Computed values

We ran DFT-r2SCAN on the recoil ejection of H from the surface of Si(100)-(2×1), with one NH2 and one H on each dimer, and every NH2 on the same side of the row (kick along the outward normal to the H atom, which has 1 H-Si bond to the surface and lies 0.89 Å below the highest atom, 1.18 nm² cell at 0 K) (remark: this method missed its lab check on differences between elements' cohesive energies) and found that its energy cost of removing a neutral hydrogen atom with all atomic positions fixed is 3.49 eV.